crystal & space group & case & method & remark & energy difference ΔE with respect to the Cm ordered configuration [meV per atom] \\
\hline
orthorhombic ordered HgS$_{0.5}$Se$_{0.5}$ & Pmc2$_{1}$ & - & PET-OMat-S (machine-learned potential) & - & -1.970 \\
GeSiN2O & P1 & P1 order with 64% unlike pairs & PBE & doubtful: it includes the strain energy of another functional's geometry & 2.693 \\
Sc3Al2InN6 & P-1 & P-1 order with 36% unlike pairs & PET-OMAD-S (machine-learned potential) & - & -7.935 \\
triclinic Sc$_{2}$Nb$_{2}$AuAg & P$\bar{1}$ & C2/m order & PET-OMat-S (machine-learned potential) & - & -3.520 \\
AlGa3As2Sb2 & P1 & P1 order with 42% unlike pairs & LDA & doubtful: it includes the strain energy of another functional's geometry & -19.49 \\
monoclinic ordered Zn$_{0.25}$Cd$_{0.75}$S & Cm & P1 order with 46% unlike pairs & HSE06 & doubtful: it includes the strain energy of another functional's geometry & -6.231 \\
monoclinic Pt$_{3}$Se$_{2}$Te$_{4}$ & C2/m & C2/m order with 44% unlike pairs & MACE-MPA-0 (machine-learned potential) & doubtful: it includes the strain energy of another functional's geometry & -4.379 \\
Cd2VAsO7 & C2/m & C2/m order with 100% unlike pairs & r2SCAN & doubtful: it includes the strain energy of another functional's geometry & -0.676 \\